Calculated properties

formula	space group	system	theory	remark	Al local moment for q = +2 (PAW sphere) [μ_B]
t-zirconium(IV) oxide	-	Al dopant on a Zr site	r²SCAN	this charge state isn't settled	0.00
anatase titanium(IV) oxide	#141	Al dopant on a Ti site	r²SCAN	this charge state isn't settled	0.00
hafnium zirconate	#65	Al dopant on a Hf site	r²SCAN	this charge state isn't settled	-0.01